{"formula": "Rb2Si4O9", "sg": "C2/m", "case": "(001) surface", "xc": "r2SCAN", "surface energy [J/m2]": 0.30}